Relaxed structures from a DFT study of P on Mg's site in MgZn3Se4 (P-43m)

They can include metastable forms and reference structures, such as a clean host or a free molecule. Learned potentials proposed many of the starting structures, and made any amorphous part.

A periodic cell (Mg11PSe48Zn36, charge -1), relaxed in r2SCAN:
96
Lattice="5.7376 11.4751 5.7376 5.7376 5.7376 -11.4751 -5.7376 11.4751 -5.7376" pbc="T T T"
Zn 0.016 14.329 -14.344
Se 1.477 15.737 -12.961
Zn 2.867 8.682 -11.451
Zn 2.865 14.338 -11.487
Mg 0.003 17.195 -11.492
Zn 2.883 20.067 -11.485
Se 4.285 10.017 -9.97
Se 1.461 12.937 -10.014
Se -1.466 15.731 -10.017
Se 4.275 15.73 -10.023
Se 1.475 18.66 -10.013
Se 4.277 21.455 -9.996
Zn 5.821 8.552 -8.657
Zn 5.817 20.025 -8.677
Zn 2.857 11.468 -8.609
Zn -0.016 14.317 -8.602
Zn 5.724 14.309 -8.635
Zn 2.883 17.19 -8.611
Zn 0.013 20.061 -8.612
Zn 2.882 22.889 -8.58
Se 4.281 7.194 -7.227
Se 1.461 9.993 -7.206
Se 7.207 9.992 -7.196
Se -1.487 12.932 -7.196
Se 4.255 12.926 -7.207
Se 7.17 15.624 -7.15
Se 1.477 15.706 -7.225
Se 4.298 18.662 -7.231
Se 1.465 21.449 -7.18
Se 7.178 21.511 -7.211
Se 4.254 24.416 -7.209
Zn 2.875 8.579 -5.756
Mg -0.01 17.162 -5.777
Zn 2.897 20.04 -5.757
Zn -2.868 8.594 -5.724
Mg 5.7 11.425 -5.75
Mg -0.014 11.457 -5.737
Zn 8.517 14.191 -5.679
Zn -2.918 14.29 -5.655
Zn 2.866 14.323 -5.727
Mg 5.758 17.205 -5.75
Mg 5.719 22.955 -5.742
Se 1.463 7.2 -4.278
Se -1.484 10 -4.263
Se 4.252 9.969 -4.263
Se -4.322 12.875 -4.324
Se 1.466 12.922 -4.265
Se 9.905 15.63 -4.257
Se -1.455 15.729 -4.271
Se 4.3 15.71 -4.277
Se 1.535 18.56 -4.336
Se 7.217 18.684 -4.285
Se 4.259 21.472 -4.278
Se 7.142 12.823 -4.206
Zn 0.063 19.928 -2.963
Zn 0.031 2.951 -2.872
Zn 2.871 5.733 -2.884
Zn -0.011 8.601 -2.874
Zn -2.908 11.547 -2.909
Zn 2.866 11.451 -2.855
Zn -0.005 14.329 -2.857
Zn -2.86 17.173 -2.864
Zn 2.902 17.151 -2.861
Zn 8.605 17.212 -2.875
Zn 5.742 20.073 -2.886
Zn 2.864 22.952 -2.873
Zn 5.721 14.301 -2.842
Se 1.48 21.371 -1.573
Se 1.51 4.283 -1.454
Se -1.468 7.193 -1.47
Se 4.272 7.189 -1.485
Se 1.453 9.992 -1.465
Se -1.456 12.924 -1.46
Se 1.484 15.718 -1.465
Se 7.198 15.734 -1.479
Se -1.468 18.647 -1.472
Se 4.268 18.681 -1.487
Se 4.246 12.924 -1.441
Mg -0.006 5.714 -0.007
Zn 2.842 8.57 -0.016
Mg 0.043 11.518 0.042
Mg 5.729 11.468 0.017
Zn 8.591 14.335 0.002
Mg -0.002 17.173 -0.007
Mg 5.736 17.22 -0.023
Zn 2.799 14.287 0.078
Se 4.329 9.885 1.425
Se 4.269 15.772 1.435
Se 1.469 7.171 1.467
Se 1.536 12.858 1.535
Se 7.192 12.949 1.477
Se 1.46 18.665 1.457
Zn 2.873 17.199 2.865
Zn 3.568 10.748 3.56
Se 4.136 13.165 4.129
P 5.22 11.084 5.219

A periodic cell (Mg11PSe48Zn36, charge -2, atomic moments summing to 0.5 μB), relaxed in r2SCAN:
96
Lattice="5.7376 11.4751 5.7376 5.7376 5.7376 -11.4751 -5.7376 11.4751 -5.7376" pbc="T T T"
Se 1.49 15.748 -12.948
Zn 2.873 14.359 -11.482
Mg 0.035 17.219 -11.483
Zn 2.933 20.091 -11.46
Mg -0.068 11.575 -11.413
Zn 2.829 8.916 -11.333
Se 1.486 12.97 -9.967
Se -1.435 15.744 -10.013
Se 4.287 15.735 -9.998
Se 1.511 18.685 -9.993
Se 4.328 21.465 -9.973
Se 4.332 10.097 -9.851
Zn 5.867 8.533 -8.627
Zn 5.705 14.278 -8.605
Zn 0.005 14.353 -8.562
Zn 2.915 17.217 -8.579
Zn 5.864 20.04 -8.613
Zn 0.063 20.1 -8.588
Zn 2.917 22.925 -8.564
Zn 5.697 25.86 -8.626
Zn -2.929 11.435 -8.496
Zn 2.852 11.505 -8.524
Zn 8.931 16.768 -8.264
Se 4.3 7.217 -7.203
Se 1.461 10.003 -7.174
Se 7.25 10.005 -7.177
Se -1.461 12.956 -7.173
Se 1.501 15.749 -7.178
Se 4.325 18.685 -7.19
Se 1.508 21.484 -7.153
Se 7.096 21.65 -7.186
Se 4.239 24.46 -7.179
Se 4.254 12.936 -7.135
Se 7.12 15.579 -7.13
P 10.452 17.568 -6.743
Mg 0.066 5.84 -5.807
Zn 2.914 8.614 -5.733
Mg -0.005 11.481 -5.701
Mg 5.772 11.465 -5.718
Zn 2.887 14.361 -5.677
Mg 0.025 17.204 -5.705
Mg 5.805 17.22 -5.722
Zn 2.924 20.068 -5.705
Zn -2.884 14.275 -5.606
Zn 8.657 14.344 -5.609
Se -4.357 12.846 -4.361
Se 10.094 15.77 -4.307
Se 1.536 18.632 -4.256
Se 7.277 18.732 -4.285
Se 1.509 7.236 -4.249
Se -1.466 10.01 -4.245
Se 4.3 10.011 -4.24
Se 1.485 12.947 -4.227
Se 7.219 12.893 -4.206
Se -1.434 15.745 -4.226
Se 4.322 15.747 -4.233
Se 4.262 21.519 -4.239
Zn 0.151 3.177 -2.912
Zn -2.879 5.778 -2.888
Zn 2.951 5.773 -2.883
Zn 0.007 8.632 -2.853
Zn -2.921 11.551 -2.925
Zn 8.712 17.171 -2.937
Zn 5.758 20.091 -2.906
Zn 2.902 11.481 -2.825
Zn 5.774 14.334 -2.821
Zn 0.017 14.354 -2.804
Zn -2.83 17.227 -2.831
Zn 2.913 17.186 -2.82
Zn 0.136 20.085 -2.818
Se -1.448 7.205 -1.453
Se 4.343 7.203 -1.48
Se 7.237 15.782 -1.478
Se 4.297 18.724 -1.499
Se 1.628 4.361 -1.406
Se 1.489 10.004 -1.443
Se -1.439 12.919 -1.44
Se 4.292 12.948 -1.417
Se 1.507 15.726 -1.411
Se -1.442 18.699 -1.447
Se 1.434 21.512 -1.378
Mg 0.007 5.71 0.004
Zn 2.887 8.552 -0.02
Zn 8.572 14.357 0.019
Mg 0.02 17.231 0.016
Zn 2.854 20.125 -0.04
Mg 0.067 11.507 0.068
Mg 5.758 11.485 0.067
Zn 2.869 14.298 0.122
Se 4.349 9.857 1.397
Se 4.296 15.909 1.353
Se 1.479 7.181 1.474
Se 7.199 12.994 1.538
Se 1.474 18.72 1.47
Se 1.594 12.819 1.592
Se 3.951 13.813 3.944

A periodic cell (Mg11PSe48Zn36, atomic moments summing to 0.5 μB), relaxed in r2SCAN:
96
Lattice="5.7376 11.4751 5.7376 5.7376 5.7376 -11.4751 -5.7376 11.4751 -5.7376" pbc="T T T"
Zn 0.036 14.305 -14.311
Se 4.259 12.946 -12.937
Se 1.467 15.753 -12.932
Se 4.267 18.695 -12.931
Mg 5.727 11.486 -11.462
Zn 2.863 14.342 -11.461
Mg -0.01 17.217 -11.46
Mg 5.731 17.215 -11.464
Zn 2.863 20.091 -11.461
Mg 5.727 22.961 -11.464
Mg -0.032 11.477 -11.443
P 5.367 6.105 -11.09
Se 4.262 10.004 -10.003
Se 1.46 12.944 -10
Se 7.197 12.951 -9.996
Se -1.48 15.744 -9.997
Se 4.259 15.751 -9.994
Se 1.46 18.689 -9.998
Se 7.194 18.694 -9.997
Se 4.257 21.495 -9.996
Zn 5.735 8.641 -8.574
Zn 2.859 11.472 -8.602
Zn 8.603 11.488 -8.593
Zn -0.01 14.341 -8.595
Zn 5.727 14.346 -8.595
Zn 2.857 17.22 -8.592
Zn 5.718 20.088 -8.599
Zn 2.85 22.955 -8.596
Zn 8.588 22.954 -8.6
Se 4.266 7.206 -7.207
Se 1.461 10.002 -7.204
Se 7.207 10.035 -7.179
Se -1.466 12.938 -7.203
Se 4.258 12.946 -7.198
Se 1.452 15.751 -7.194
Se 7.205 15.755 -7.197
Se 4.258 18.689 -7.191
Se 1.456 21.487 -7.196
Se 7.171 21.508 -7.2
Se 4.256 24.42 -7.189
Zn 8.589 14.316 -5.758
Zn -2.825 14.377 -5.772
Mg -0.033 5.762 -5.73
Zn 2.858 8.603 -5.733
Mg -0.003 11.476 -5.729
Mg 5.717 11.484 -5.715
Zn 2.851 14.345 -5.73
Mg 0.006 17.237 -5.715
Mg 5.724 17.215 -5.727
Zn 2.857 20.091 -5.716
Zn 8.574 20.108 -5.739
Se 1.458 7.207 -4.266
Se -1.472 10.006 -4.27
Se 4.254 10.003 -4.257
Se 1.457 12.948 -4.259
Se 7.187 12.954 -4.254
Se 4.252 15.749 -4.262
Se -1.47 15.759 -4.258
Se 7.201 18.684 -4.267
Se -4.201 13.02 -4.213
Se 9.936 15.665 -4.18
Se 1.458 18.714 -4.239
Se 4.241 21.487 -4.237
Zn 0.044 2.902 -2.91
Zn 2.862 5.744 -2.867
Zn -0.013 8.609 -2.87
Zn 5.724 8.605 -2.854
Zn 2.852 11.47 -2.863
Zn 5.712 14.35 -2.855
Zn 0.001 14.358 -2.861
Zn 2.862 17.233 -2.866
Zn 5.717 20.079 -2.864
Zn -2.836 11.452 -2.845
Zn 8.563 17.215 -2.836
Zn 0.044 20.159 -2.796
Zn 2.813 22.911 -2.798
Se 1.463 4.283 -1.46
Se 4.259 7.205 -1.457
Se 1.454 10.005 -1.461
Se 4.253 12.942 -1.462
Se 1.463 15.76 -1.461
Se -1.461 18.693 -1.468
Se 4.243 18.706 -1.459
Se 7.169 15.745 -1.435
Se 1.386 21.578 -1.374
Zn 2.863 8.613 0.006
Mg 5.723 11.479 0.011
Zn 8.589 14.342 0.014
Zn 2.857 14.351 -0.002
Zn 2.811 20.151 -0.038
Se 4.269 10.002 1.478
Se 7.211 12.93 1.476
Se 4.254 15.751 1.475
Se 1.476 18.69 1.461
Zn 2.859 11.458 2.847
Se 4.224 13.026 4.201

A periodic cell (Mg11PSe48Zn36, charge +2, atomic moments summing to 0.7 μB), relaxed in r2SCAN:
96
Lattice="5.7376 11.4751 5.7376 5.7376 5.7376 -11.4751 -5.7376 11.4751 -5.7376" pbc="T T T"
Se 1.382 18.612 -15.826
Zn 0.085 14.321 -14.32
Se 1.461 15.754 -12.92
Mg -0.005 11.481 -11.477
Zn -2.833 14.388 -11.492
Zn 2.856 20.068 -11.475
Zn 2.828 8.654 -11.387
Zn 2.883 14.355 -11.444
Mg 0 17.226 -11.446
Se 4.27 10.047 -10.012
Se 1.465 12.95 -10.007
Se -1.465 15.759 -9.993
Se 4.27 15.772 -10.002
Se 1.466 18.692 -9.997
Se 4.267 21.466 -10.01
Zn 2.829 5.839 -8.572
Zn -0.018 8.649 -8.569
Zn 5.64 8.644 -8.581
Zn 2.869 11.512 -8.583
Zn -2.836 11.575 -8.644
Zn 0.034 14.38 -8.609
Zn 5.716 14.354 -8.616
Zn 8.576 17.146 -8.635
Zn 2.86 17.226 -8.599
Zn 5.727 20.075 -8.597
Zn 2.878 22.948 -8.623
Se 4.265 7.216 -7.178
Se 1.48 10.021 -7.201
Se 7.201 9.975 -7.245
Se -1.442 12.953 -7.21
Se 4.281 12.957 -7.196
Se 1.467 15.768 -7.188
Se 7.182 15.769 -7.199
Se 4.252 18.704 -7.195
Se 1.475 21.5 -7.221
Se 7.228 21.467 -7.199
Se 4.283 24.451 -7.24
Se 10.083 18.633 -7.126
Zn 8.577 14.324 -5.831
Zn -2.846 14.38 -5.833
Mg -0.002 5.741 -5.74
Zn -2.845 8.583 -5.654
Zn 2.865 8.643 -5.702
Mg 0.028 11.489 -5.736
Mg 5.767 11.483 -5.747
Zn 2.867 14.352 -5.742
Mg -0.011 17.22 -5.708
Mg 5.7 17.231 -5.731
Zn 2.844 20.1 -5.741
Se 1.467 7.212 -4.271
Se -1.446 10.016 -4.276
Se 4.287 10.031 -4.27
Se 1.477 12.954 -4.271
Se 7.246 12.983 -4.283
Se -1.508 15.712 -4.274
Se 4.254 15.761 -4.263
Se 10.076 15.831 -4.338
Se 7.168 18.703 -4.26
Se 1.455 18.719 -4.231
Se 4.236 21.503 -4.244
Zn 0.086 2.913 -2.905
Zn 2.89 5.774 -2.867
Zn 0.03 8.618 -2.854
Zn 5.732 8.615 -2.87
Zn 2.877 11.489 -2.876
Zn 0 14.33 -2.881
Zn 5.734 14.363 -2.893
Zn 2.852 17.21 -2.858
Zn -0.092 20.062 -2.898
Zn -2.836 5.741 -2.836
Zn -2.84 11.392 -2.839
Se 1.462 4.308 -1.466
Se -1.463 7.237 -1.463
Se 4.279 7.219 -1.456
Se 1.474 10.034 -1.468
Se -1.501 12.939 -1.5
Se 4.282 12.967 -1.485
Se 1.465 15.728 -1.47
Se 7.23 15.766 -1.501
Se -1.467 18.656 -1.468
Se 4.237 18.711 -1.453
Se 1.404 21.562 -1.404
P -0.002 0.009 -0.001
Mg 0.003 5.786 0.004
Zn 2.86 8.617 -0.02
Mg 0.002 11.499 0.002
Mg 5.744 11.493 -0.035
Zn 2.878 14.337 -0.009
Mg 0 17.18 0.001
Se 4.276 10.032 1.447
Se 7.215 12.966 1.432
Se 1.471 7.235 1.471
Se 1.497 12.952 1.497
Se 4.276 15.727 1.493
Se 1.47 18.654 1.47
Zn 2.845 5.736 2.845

A periodic cell (Mg5PSe24Zn18, charge +1), relaxed in r2SCAN:
48
Lattice="-5.7376 -5.7376 5.7376 -5.7376 5.7376 5.7376 -5.7376 0 -11.4751" pbc="T T T"
Zn -8.55 -0.091 -8.653
Se -7.285 1.483 -7.175
P -10.633 -4.888 -6.575
Zn -8.556 -2.829 -5.753
Mg -5.744 0.042 -5.712
Zn -8.604 2.833 -5.597
Se -10.092 -4.353 -4.363
Se -7.206 -1.462 -4.256
Se -12.934 -1.445 -4.273
Se -10.05 1.472 -4.217
Zn -2.903 -0.142 -2.865
Zn -8.621 -0.013 -2.864
Zn -11.579 2.957 -2.932
Zn -11.596 -2.87 -2.836
Zn -5.735 2.832 -2.828
Se -7.251 -4.3 -1.518
Se -10.008 -1.55 -1.508
Se -12.923 1.473 -1.471
Se -7.233 1.457 -1.458
Se -10.065 4.265 -1.455
Se -4.296 -1.493 -1.418
Se -15.826 -1.362 -1.378
Zn -8.61 -2.913 0.008
Mg -11.437 -0.015 -0.039
Mg -5.742 0.03 0.029
Zn -8.648 2.853 -0.015
Se -1.377 -1.341 1.365
Se -7.216 4.275 1.422
Se -9.967 -4.292 1.537
Se -12.892 -1.483 1.469
Se -7.227 -1.477 1.462
Se -10.014 1.455 1.476
Se -4.295 1.486 1.569
Zn -5.723 -2.833 2.819
Zn -14.329 -0.148 2.895
Zn -8.608 -0.007 2.878
Zn -11.481 2.859 2.873
Zn -5.877 2.858 2.858
Se -9.959 -1.529 4.284
Se -4.268 -1.465 4.266
Se -7.247 1.478 4.299
Se -7.118 -4.347 4.359
Mg -11.46 -0.003 5.685
Mg -5.715 0.032 5.713
Zn -8.549 2.941 5.834
Zn -8.642 -2.869 5.868
Se -10.013 1.465 7.178
Zn -8.575 0.038 8.572

A periodic cell (Mg5PSe24Zn18, charge -2, atomic moments summing to 0.6 μB), relaxed in r2SCAN with forces of up to 0.11 eV/Å left:
48
Lattice="-5.7376 -5.7376 5.7376 -5.7376 5.7376 5.7376 -5.7376 0 -11.4751" pbc="T T T"
Zn -8.457 -0.049 -8.753
Se -7.218 1.52 -7.295
Se -9.8 -1.359 -7.163
Mg -5.88 -0.085 -5.897
Zn -8.673 2.904 -5.823
Zn -8.593 -2.937 -5.667
Mg -11.431 -0.024 -5.749
Se -4.458 1.387 -4.455
Se -9.967 -4.346 -4.268
Se -9.972 1.445 -4.278
Se -7.159 -1.532 -4.236
Se -12.885 -1.449 -4.229
Zn -3.221 -0.401 -3.102
Zn -11.547 2.864 -2.965
Zn -11.348 -2.907 -2.915
Zn -8.583 -0.039 -2.894
Zn -14.368 -0.12 -2.789
Se -12.932 1.448 -1.48
Se -7.172 1.419 -1.502
Se -10.029 4.186 -1.493
Se -7.248 -4.362 -1.408
Se -4.359 -1.67 -1.411
Se -9.943 -1.488 -1.446
Mg -11.49 -0.047 -0.029
Mg -5.737 -0.043 0.009
Zn -8.625 2.766 -0.048
Zn -8.565 -2.885 0.092
Se -7.225 4.11 1.434
Se -12.938 -1.511 1.463
Se -7.116 -1.514 1.529
Se -10.012 1.386 1.467
Se -4.249 1.428 1.455
Zn -11.421 -2.88 2.865
Zn -8.58 -0.097 2.869
Zn -14.366 -0.042 2.857
Zn -11.525 2.707 2.902
Zn -5.653 2.839 2.947
Zn -5.405 -3.121 3.298
Se -7.961 -4.192 3.515
Se -10.004 -1.479 4.338
Se -7.196 1.414 4.271
Se -4.38 4.336 4.343
P -6.351 -4.245 5.125
Zn -8.417 -3.05 5.802
Mg -11.491 -0.035 5.815
Zn -8.514 2.82 5.84
Se -7.074 4.312 7.054
Se -9.969 1.407 7.261

A periodic cell (Mg5PSe24Zn18, charge -2, atomic moments summing to 0.5 μB), relaxed in r2SCAN with forces of up to 0.10 eV/Å left:
48
Lattice="-5.7376 -5.7376 5.7376 -5.7376 5.7376 5.7376 -5.7376 0 -11.4751" pbc="T T T"
Zn -8.356 -0.003 -8.663
Se -9.759 -1.357 -7.157
Se -7.103 1.507 -7.162
Se -10.097 4.332 -7.068
Zn -8.648 2.887 -5.78
Mg -11.429 -0.056 -5.734
Mg -5.687 0 -5.673
Zn -8.613 -2.983 -5.641
Se -10.097 -4.372 -4.362
Se -12.807 4.211 -4.284
Se -12.871 -1.474 -4.191
Se -7.172 -1.517 -4.237
Se -9.964 1.418 -4.241
Se -4.189 1.379 -4.142
Zn -11.325 -2.925 -2.887
Zn -8.555 -0.037 -2.842
Zn -11.495 2.8 -2.847
Zn -14.359 -0.134 -2.733
Zn -2.762 -0.266 -2.523
Se -7.177 1.514 -1.496
Se -7.295 -4.346 -1.439
Se -4.384 -1.705 -1.37
Se -9.936 -1.496 -1.419
Se -12.926 1.408 -1.418
Se -10.014 4.226 -1.435
P -1.579 0.62 -0.71
Mg -5.596 0.125 -0.103
Mg -11.455 -0.054 0.017
Zn -8.591 2.856 0.032
Zn -8.562 -2.892 0.112
Se -7.121 -1.268 1.315
Se -12.943 -1.487 1.482
Se -9.999 1.424 1.487
Se -4.21 1.471 1.543
Se -7.192 4.21 1.531
Zn -5.305 -2.518 2.661
Zn -14.455 -0.004 2.805
Zn -11.407 -2.835 2.86
Zn -8.574 -0.04 2.906
Zn -11.545 2.735 2.899
Zn -5.64 2.889 2.967
Se -7.302 -3.32 3.653
Se -7.157 1.422 4.289
Se -10.046 -1.414 4.35
Zn -8.451 -2.933 5.831
Mg -11.528 0.025 5.816
Zn -8.5 2.813 5.837
Se -9.925 1.402 7.247

A periodic cell (Mg11PSe48Zn36, atomic moments summing to 0.5 μB), relaxed in r2SCAN:
96
Lattice="5.7376 11.4751 5.7376 5.7376 5.7376 -11.4751 -5.7376 11.4751 -5.7376" pbc="T T T"
Se 1.328 18.549 -15.882
Zn 0.051 14.322 -14.297
Se 1.48 15.754 -12.942
Zn 2.862 14.338 -11.477
Mg -0.005 17.203 -11.473
Zn 2.87 20.073 -11.491
Zn 2.866 8.645 -11.423
Se 4.289 10.007 -9.99
Se 1.459 12.936 -10.011
Se -1.476 15.734 -10.011
Se 4.265 15.738 -10.009
Se 1.47 18.678 -10.011
Se 4.266 21.475 -10.01
Zn 5.819 8.536 -8.677
Zn 2.856 5.795 -8.56
Zn -2.822 11.533 -8.618
Zn 2.868 11.468 -8.613
Zn -0.01 14.336 -8.602
Zn 5.731 14.337 -8.611
Zn 2.865 17.208 -8.612
Zn -0.001 20.074 -8.613
Zn 5.728 20.074 -8.611
Zn 2.864 22.939 -8.617
Se 4.291 7.22 -7.206
Se 1.465 9.997 -7.214
Se 7.206 9.99 -7.224
Se 4.264 12.939 -7.21
Se -1.467 12.956 -7.184
Se 1.468 15.736 -7.213
Se 7.205 15.741 -7.208
Se 4.267 18.677 -7.206
Se 1.466 21.477 -7.21
Se 7.204 21.469 -7.205
Se 4.266 24.405 -7.21
Mg 5.728 11.449 -5.757
Zn 2.87 25.815 -5.75
Zn -2.823 8.584 -5.686
Zn 2.872 8.599 -5.747
Mg 0.003 11.464 -5.742
Zn -2.941 14.27 -5.657
Zn 2.865 14.337 -5.741
Zn 8.588 14.32 -5.737
Mg -0.019 17.187 -5.747
Mg 5.735 17.205 -5.743
Zn 2.859 20.072 -5.745
Mg 5.732 22.938 -5.739
Se 1.463 7.199 -4.279
Se -1.469 10.016 -4.258
Se 4.262 9.999 -4.271
Se 1.466 12.941 -4.27
Se 7.189 12.92 -4.277
Se -1.487 15.727 -4.272
Se 4.267 15.741 -4.272
Se 1.462 18.657 -4.288
Se 7.198 18.683 -4.269
Se 4.256 21.476 -4.271
Se 9.967 15.703 -4.194
Zn -2.956 11.536 -2.955
Zn 0.056 2.909 -2.88
Zn 2.861 5.732 -2.871
Zn -0.005 8.601 -2.876
Zn 2.863 11.471 -2.873
Zn -0.015 14.336 -2.87
Zn 5.732 14.335 -2.881
Zn -2.862 17.202 -2.865
Zn 2.859 17.202 -2.874
Zn 0.001 20.058 -2.888
Zn 5.726 20.078 -2.868
Se -1.473 7.2 -1.473
Se 4.266 7.201 -1.476
Se 1.465 10.001 -1.474
Se -1.497 12.929 -1.498
Se 4.269 12.941 -1.472
Se 1.465 15.737 -1.474
Se 7.203 15.739 -1.482
Se -1.463 18.68 -1.464
Se 4.265 18.668 -1.473
Se 1.54 21.443 -1.507
Se 1.485 4.269 -1.449
Mg -0.001 5.74 -0.002
Zn 2.864 8.6 -0.008
Mg -0.027 11.469 -0.026
Mg 5.733 11.467 -0.006
Zn 2.863 14.336 -0.01
Mg -0.002 17.202 -0.004
Mg 5.735 17.201 -0.007
Se 1.443 12.942 1.443
Se 1.471 7.204 1.47
Se 4.268 10.004 1.465
Se 7.208 12.942 1.457
Se 4.269 15.732 1.465
Se 1.47 18.667 1.47
Zn 2.842 11.477 2.84
Zn 2.872 17.196 2.873
Se 4.234 13.008 4.228
P 5.152 10.871 5.153

A periodic cell (Mg5PSe24Zn18, charge +3), relaxed in HSE06:
48
Lattice="-5.7376 -5.7376 5.7376 -5.7376 5.7376 5.7376 -5.7376 0 -11.4751" pbc="T T T"
Zn -8.642 0.168 -8.567
Se -7.241 1.516 -7.136
Zn -8.545 -2.819 -5.87
Mg -5.769 0.007 -5.66
Zn -8.574 2.859 -5.568
Se -10.159 -4.41 -4.431
Se -7.257 -1.527 -4.277
Se -10.01 1.421 -4.272
Se -12.978 -1.432 -4.224
Zn -2.941 -0.14 -2.928
Zn -11.585 -2.827 -2.806
Zn -8.592 -0.035 -2.847
Zn -5.728 2.826 -2.835
Zn -11.308 2.864 -2.845
Se -7.232 -4.291 -1.52
Se -9.996 -1.544 -1.504
Se -4.345 -1.45 -1.461
Se -12.874 1.516 -1.519
Se -7.22 1.452 -1.464
Se -10.027 4.313 -1.415
Se -15.901 -1.267 -1.302
Zn -8.606 -2.933 -0.005
Mg -11.408 -0.005 -0.049
Mg -5.804 -0.003 0.046
Zn -8.605 2.85 -0.002
Se -1.306 -1.261 1.29
Se -7.185 4.312 1.414
Se -9.979 -4.289 1.513
Se -12.867 -1.452 1.456
Se -7.215 -1.548 1.5
Se -9.99 1.452 1.459
Se -4.335 1.518 1.51
Zn -5.619 -2.823 2.796
Zn -8.617 -0.035 2.841
Zn -11.482 2.825 2.829
Zn -5.893 2.871 2.843
Zn -14.269 -0.144 2.924
Se -4.23 -1.427 4.217
Se -9.959 -1.523 4.27
Se -7.197 1.424 4.263
Se -7.053 -4.411 4.427
Zn -8.637 2.858 5.557
P -5.735 -5.69 5.733
Mg -11.444 0.007 5.66
Mg -5.736 -0.019 5.735
Zn -8.668 -2.817 5.858
Se -9.967 1.516 7.129
Zn -8.566 0.163 8.557

A periodic cell (Mg5PSe24Zn18, charge +2, net moment 1 μB), relaxed in HSE06:
48
Lattice="-5.7376 -5.7376 5.7376 -5.7376 5.7376 5.7376 -5.7376 0 -11.4751" pbc="T T T"
Zn -8.627 0.103 -8.582
Se -7.226 1.497 -7.162
Zn -8.572 -2.846 -5.819
Mg -5.755 0.007 -5.687
Zn -8.589 2.871 -5.639
Se -10.095 -4.346 -4.362
Se -7.239 -1.504 -4.277
Se -10.011 1.445 -4.276
Se -12.962 -1.447 -4.247
Zn -2.903 -0.084 -2.897
Zn -8.599 -0.018 -2.858
Zn -11.373 2.876 -2.862
Zn -11.545 -2.847 -2.835
Zn -5.729 2.844 -2.85
Se -7.226 -4.283 -1.505
Se -10.004 -1.513 -1.493
Se -4.315 -1.453 -1.464
Se -12.9 1.499 -1.506
Se -7.213 1.459 -1.466
Se -15.814 -1.369 -1.394
Se -10.02 4.301 -1.436
Zn -8.605 -2.905 -0.004
Mg -11.435 0 -0.03
Mg -5.778 -0.001 0.027
Zn -8.604 2.857 -0.003
Se -1.391 -1.36 1.38
Se -7.189 4.301 1.432
Se -9.985 -4.283 1.497
Se -12.897 -1.455 1.458
Se -7.206 -1.517 1.489
Se -9.995 1.458 1.461
Se -4.309 1.498 1.496
Zn -5.664 -2.85 2.83
Zn -11.48 2.842 2.843
Zn -14.309 -0.086 2.89
Zn -8.609 -0.018 2.852
Zn -5.83 2.879 2.855
Se -4.247 -1.445 4.24
Se -9.973 -1.501 4.272
Se -7.196 1.447 4.267
Se -7.119 -4.347 4.361
Zn -8.621 2.872 5.626
P -5.738 -5.72 5.737
Mg -11.456 0.009 5.684
Mg -5.737 -0.007 5.734
Zn -8.64 -2.844 5.812
Se -9.98 1.499 7.157
Zn -8.583 0.098 8.575

A periodic cell (Mg5PSe24Zn18, charge +1), relaxed in HSE06:
48
Lattice="-5.7376 -5.7376 5.7376 -5.7376 5.7376 5.7376 -5.7376 0 -11.4751" pbc="T T T"
Se -7.208 1.474 -7.19
Zn -8.585 -2.855 -5.779
Mg -5.743 0.001 -5.713
Zn -8.588 2.862 -5.693
Se -10.022 -4.28 -4.283
Se -7.22 -1.484 -4.272
Se -10.006 1.458 -4.276
Zn -8.603 -0.008 -2.865
Zn -2.89 -0.038 -2.89
Zn -11.415 2.869 -2.862
Zn -5.736 2.86 -2.861
Zn -11.509 -2.851 -2.847
Se -7.213 -4.268 -1.483
Se -15.748 -1.459 -1.463
Se -10.007 -1.481 -1.478
Se -4.289 -1.458 -1.469
Se -12.923 1.484 -1.489
Se -7.21 1.465 -1.47
Se -10.011 4.284 -1.452
Zn -8.607 -2.879 -0.003
Mg -11.458 0.005 -0.011
Mg -5.759 -0.001 0.007
Zn -8.603 2.861 -0.001
Se -1.445 -1.438 1.442
Se -10.001 -4.268 1.478
Se -12.923 -1.46 1.462
Se -7.207 -1.487 1.477
Se -10.001 1.466 1.464
Se -4.287 1.478 1.473
Se -7.198 4.285 1.451
Zn -5.7 -2.854 2.845
Zn -14.32 -0.041 2.886
Zn -8.609 -0.008 2.86
Zn -2.881 0.053 2.879
Zn -11.476 2.858 2.856
Zn -5.783 2.867 2.852
Se -7.198 -4.277 4.285
Se -9.998 -1.476 4.268
Se -4.258 -1.458 4.254
Se -7.2 1.458 4.266
P -5.737 -5.73 5.735
Mg -11.47 0.009 5.715
Mg -5.735 -0.002 5.733
Zn -8.618 2.865 5.675
Zn -8.632 -2.849 5.77
Se -7.209 -1.461 7.209
Se -9.992 1.481 7.185
Zn -8.588 0.044 8.587

A periodic cell (Mg5PSe24Zn18, net moment 1 μB), relaxed in HSE06 with forces of up to 0.15 eV/Å left:
48
Lattice="-5.7376 -5.7376 5.7376 -5.7376 5.7376 5.7376 -5.7376 0 -11.4751" pbc="T T T"
Se -7.209 1.462 -7.211
Zn -8.572 -2.872 -5.787
Mg -5.742 0.003 -5.753
Zn -8.656 2.914 -5.806
Se -7.193 -1.474 -4.287
Se -9.981 1.453 -4.3
Se -9.95 -4.244 -4.234
Se -12.962 4.197 -4.228
Zn -11.483 -2.863 -2.86
Zn -8.597 -0.009 -2.882
Zn -2.864 -0.042 -2.923
Zn -11.418 2.813 -2.861
Se -7.19 -4.273 -1.477
Se -10.011 -1.453 -1.467
Se -4.255 -1.471 -1.477
Se -12.933 1.436 -1.486
Se -7.189 1.46 -1.485
Se -10.003 4.263 -1.465
Zn -8.599 -2.866 -0.022
Mg -11.473 0 0.01
Mg -5.72 0.006 -0.017
Zn -8.585 2.858 -0.009
P -0.356 0.352 0.353
Se -9.999 -4.277 1.436
Se -12.937 -1.493 1.44
Se -7.184 -1.467 1.438
Se -9.993 1.464 1.459
Se -4.257 1.462 1.453
Se -7.172 4.248 1.452
Zn -11.461 -2.876 2.849
Zn -5.684 -2.861 2.814
Zn -14.301 -0.052 2.873
Zn -8.587 -0.011 2.854
Zn -2.875 -0.004 2.872
Zn -11.461 2.865 2.856
Zn -5.66 2.91 2.902
Se -7.233 -4.226 4.182
Se -7.168 1.458 4.236
Se -10.011 -1.457 4.255
Se -4.281 -1.468 4.28
Se -4.366 4.362 4.362
Zn -8.606 -2.862 5.724
Mg -11.469 0.001 5.732
Mg -5.75 -0.003 5.748
Zn -8.591 2.825 5.683
Se -7.206 -1.474 7.203
Se -9.977 1.443 7.189
Zn -8.652 -0.068 8.651
